DFT results

Within Boltzmann equation in r2SCAN, orthorhombic Ra2GeO4 in Pnma, #62 (temperature: 300) is found to have a ⟨Γ/ω⟩ (phonon BTE, r2SCAN, 300 K) of 8.6 %.
hexagonal Li2Se2 in P63/mmc, #194 (temperature: 300, grain: 50) was studied in Boltzmann equation in r2SCAN+rVV10, where its ⟨Γ/ω⟩ (phonon BTE, r2SCAN, 300 K) equals 17.5 %.
Rb2PoO3 in P-3 (temperature: 300) was studied in Boltzmann equation in r2SCAN, where its ⟨Γ/ω⟩ (phonon BTE, r2SCAN, 300 K) equals 9.9 %.
hexagonal Pb3HfSiSe7 in P63, #173 (temperature: 300) was studied in Boltzmann equation in r2SCAN, where its ⟨Γ/ω⟩ (phonon BTE, r2SCAN, 300 K) equals 8.9 %.
Within Boltzmann equation in r2SCAN, cubic LaPtSb in F-43m, #216 (temperature: 300) is found to have a ⟨Γ/ω⟩ (phonon BTE, r2SCAN, 300 K) of 13.0 %.
tetragonal BaSrBe4P4 in P4/mmm, #123 (temperature: 300) was studied in DFT-r2SCAN, where its ⟨Γ/ω⟩ (phonon BTE, r2SCAN, 300 K) equals 1.6 % and its cutoff MFP giving half of the total lattice thermal conductivity at 300 K by the BTE with the r2SCAN meta-GGA equals 8.4 nm.